We ran RPBE on rescaled PBEsol geometries on the titanium nitride (113) surface (No. 225) (unreconstructed, vicinal to N-ended (111), lowest-energy edge termination in PBEsol at midway chemical potentials, whose least coordinated atom is N with 3 neighbours, with 0.33 fewer N atoms per period than the crystal and its terraces would have) (remark: not checked against measurements) and found that its surface energy γ (chemical potentials midway between the pure elements' limits) is 2.0 J/m2. When a free-standing (11-20) film of 10 cation layers cut from wurtzite (P63mc) AlN (with 1 HF taken up on each face per 27 Å² cell) is calculated with PBEsol on r²SCAN+rVV10 geometries (remark: not checked against measurements), the surface energy γ (mean of both faces, relative to the crystal and free HF at 0 K) is 0.7 J/m2, the relative energy (bulk P63mc wurtzite plus free HF at 0 K set to zero) is 112.7 meV per cation and the mean HF uptake energy per molecule, relative to the adsorbate-free film (negative if downhill) is -2.946 eV. When a free-standing (011) film of 8 cation layers cut from monoclinic (P21/c) ZrO2 (with 4 H2O taken up on each face per 38 Å² cell) is calculated with PBEsol on r²SCAN+rVV10 geometries (remark: the same calculation in r2SCAN+rVV10 missed its lab check), the surface energy γ (mean of both faces, relative to the crystal and free H2O at 0 K) is -0.6 J/m2 and the mean H2O uptake energy per molecule, relative to the adsorbate-free film (negative if downhill) is -1.226 eV. When the Rh2Si (102) surface (No. 62) (outer planes as cut: Si/Rh/Rh/Rh at depths of 0.0/0.2/0.7/1.1 Å, axes: 5.5 × 3.9 × 7.4 Å) is calculated with r²SCAN+rVV10//rev-vdW-DF2 (remark: not checked against measurements), the surface energy γ (at mid-range chemical potentials) is 3.0 J/m2. We ran LDA on r²SCAN+rVV10 geometries on a free-standing (001) film of 6 cation layers cut from β (C2/m) Ga2O3 (indexed on a 12.2 × 3.0 × 5.8 Å cell, 2×1 cell, with 1 × (3 O replaced by 2 N) on each face per 37 Å² cell) (remark: not checked against measurements) and found that its surface energy γ (mean of both faces, relative to the crystal and free NH3 and H2O at 0 K) is 3.0 J/m2, its energy relative to the bulk β (C2/m) phase and free NH3 and H2O at 0 K is 583.0 meV per cation, its E_sub per 2 N replacing 3 O (bare film reference, NH3 source, H2O by-product, negative if favorable) is 3.050 eV and its absolute vacuum-level difference between the two surfaces is 0.00 eV. When anatase TiO2 (112) (bulk I41/amd, free-standing slab, 6 cation layers) (in-plane lattice relaxed, with areas as cut, bare) is calculated with PBEsol on r²SCAN+rVV10 geometries (remark: not checked against measurements), the surface energy γ (mean of both faces) is 0.9 J/m2 and the absolute vacuum-level difference between the two surfaces is 0.00 eV. We ran PBEsol on r²SCAN+rVV10 geometries on a freestanding HfO2 membrane with (110) faces and 8 cation layers, derived from the polar oIII polymorph (Pca2_1) (polar axis c, in-plane lattice relaxed, with areas as cut, bare) (remark: not checked against measurements) and found that its surface energy γ (mean of both faces) is 1.7 J/m2, its energy measured from that of the bulk P21/c monoclinic structure is 533.7 meV per cation, its bulk energy of the parent phase with respect to monoclinic P21/c bulk is 60.0 meV per cation and its absolute vacuum-level difference between the two surfaces is 0.00 eV. We ran one-shot HSE06 on r²SCAN+rVV10 orbitals and geometries on an unsupported w-ZnO(10-10) film (P6_3mc, 5 cation layers) (bare) (remark: not checked against measurements) and found that its surface energy γ (mean of both faces) is 1.0 J/m2 and its total energy with respect to the bulk wurtzite structure (space group P63mc) is 211.9 meV per cation. We ran optB88-vdW//rev-vdW-DF2 on the (110) surface of Mo3Si (Pm-3n) (outer planes as cut: Mo2/Si2/Mo2/Mo2 at depths of 0.0/0.9/1.7/2.6 Å) (remark: not checked against measurements) and found that its surface energy γ (at mid-range chemical potentials) is 2.8 J/m2. When a freestanding (001)-oriented rutile SnO2 (P42/mnm) film 10 cation layers thick (bare) is calculated with r²SCAN on r²SCAN+rVV10 geometries (remark: not checked against measurements), the surface energy γ (mean of both faces) is 2.1 J/m2, the energy relative to bulk rutile (P42/mnm) is 601.7 meV per cation and the absolute vacuum-level difference between the two surfaces is 0.00 eV. When a freestanding (011)-oriented monoclinic Hf0.5Zr0.5O2 (P21/c) thin film with a thickness of 8 cation layers (Hf and Zr in alternate planes, at +1.5% biaxial strain, bare) is calculated with r²SCAN on r²SCAN+rVV10 geometries (remark: not checked against measurements), the surface energy γ (mean of both faces, relative to the equally strained crystal) is 1.6 J/m2, the energy relative to the unstrained bulk monoclinic (P21/c) phase is 493.1 meV per cation, the energy of the corresponding bulk at the same strain with respect to unstrained monoclinic (P21/c) bulk is 8.0 meV per cation and the absolute vacuum-level difference between the two surfaces is 0.04 eV. When a free-standing (100) film of 6 cation layers cut from cubic (fluorite, Fm-3m) CeO2 (with 4 H2O taken up on each face per 29 Å² cell) is calculated with HSE06 on r²SCAN+rVV10 geometries (remark: the same calculation in r2SCAN+rVV10 missed its lab check), the surface energy γ (mean of both faces, relative to the crystal and free H2O at 0 K) is -0.5 J/m2 and the mean H2O uptake energy per molecule, relative to the adsorbate-free film (negative if downhill) is -0.951 eV. When the (101) surface of ZrAl3 (I4/mmm) (outer planes as cut: Al/Al/Al/Zr at depths of 0.0/0.5/1.0/1.5 Å, axes: 4.0 × 4.0 × 17.3 Å) is calculated with optB88-vdW//rev-vdW-DF2 (remark: not checked against measurements), the surface energy γ (at mid-range chemical potentials) is 1.8 J/m2. When a freestanding (110)-oriented film of rocksalt GaN (Fm-3m, 7 cation layers thick) (bare) is calculated with one-shot HSE06 on r²SCAN+rVV10 orbitals and geometries (remark: not checked against measurements; unsure, as the film's gap is nearly or fully closed in r2SCAN+rVV10; it may have no barrier to the lower form; only metastable), the surface energy γ (mean of both faces) is 2.1 J/m2 and the total energy with respect to the bulk wurtzite structure (space group P63mc) is 1445.5 meV per cation. We ran optB88-vdW//rev-vdW-DF2 on the (100) surface of TiSi (Pnma) (outer planes as cut: Ti/Ti/Si/Si at depths of 0.0/1.0/1.8/2.4 Å, axes: 6.5 × 3.6 × 5.0 Å) (remark: not checked against measurements) and found that its surface energy γ (at mid-range chemical potentials) is 3.5 J/m2. When a freestanding (210)-oriented film of rocksalt MgO (Fm-3m, 16 cation layers thick) (2×1 cell, with 2 H2O taken up on each face per 39 Å² cell) is calculated with LDA on r²SCAN+rVV10 geometries (remark: the same calculation in r2SCAN+rVV10 missed its lab check), the surface energy γ (mean of both faces, relative to the crystal and free H2O at 0 K) is 0.2 J/m2 and the mean H2O uptake energy per molecule, relative to the adsorbate-free film (negative if downhill) is -2.184 eV. When the nickel disilicide (553) surface (fluorite structure, unreconstructed, terrace ending in a whole Si-Ni-Si layer, vicinal to (111), second lowest-energy edge termination in PBEsol at midway chemical potentials, whose least coordinated atom is Ni with 4 neighbours, with 1 fewer Si atom per period than the crystal and its terraces would have) is calculated with LDA on rescaled PBEsol geometries (remark: not checked against measurements), the surface energy γ (chemical potentials midway between the pure elements' limits) is 1.5 J/m2. When the vanadium disilicide (20-21) surface (No. 180) (outer planes as cut: VSi2/Si/VSi/VSi2 at depths of 0.0/0.6/0.7/1.3 Å) is calculated with optB88-vdW//rev-vdW-DF2 (remark: not checked against measurements), the surface energy γ is 2.2 J/m2. When the (3 2 -1) surface plane of tungsten disilicide (C11b structure, unreconstructed, vicinal to (110), lowest-energy edge termination in PBEsol at midway chemical potentials, whose least coordinated atom is Si with 5 neighbours, stoichiometric) is calculated with PBEsol (remark: not checked against measurements), the surface energy γ is 2.6 J/m2. We ran HSE06 on r²SCAN+rVV10 geometries on a free-standing (101) film of 3 cation layers cut from rutile (P42/mnm) GeO2 (bare) (remark: not checked against measurements; it may have no barrier to the lower form; only metastable) and found that its surface energy γ (mean of both faces) is 1.6 J/m2, its energy relative to bulk rutile (P42/mnm) is 762.9 meV per cation and its absolute vacuum-level difference between the two surfaces is 0.00 eV. We ran optB88-vdW//rev-vdW-DF2 on the platinum silicide (110) surface (No. 62) (outer planes as cut: Si/Si/Pt2/Si at depths of 0.0/0.4/1.0/1.5 Å, axes: 5.7 × 3.6 × 6.0 Å) (remark: not checked against measurements) and found that its surface energy γ (at mid-range chemical potentials) is 1.5 J/m2. We ran optB88-vdW//rev-vdW-DF2 on the vanadium trialuminide (101) surface (No. 139) (outer planes as cut: Al/Al/V/Al at depths of 0.0/0.9/1.7/2.6 Å, axes: 3.8 × 3.8 × 8.3 Å) (remark: not checked against measurements) and found that its surface energy γ (at mid-range chemical potentials) is 1.8 J/m2. We ran rev-vdW-DF2 on the pentamolybdenum trisilicide (101) surface (No. 140) (outer planes as cut: Mo/Si/Mo/MoSi at depths of 0.0/0.4/0.6/0.8 Å, axes: 9.7 × 9.7 × 4.9 Å) (remark: not checked against measurements) and found that its surface energy γ is 2.5 J/m2. We ran PBEsol on the (6 5 -1) surface plane of tantalum (No. 229) (unreconstructed, vicinal to (110)) (remark: not checked against measurements) and found that its surface energy γ is 2.8 J/m2.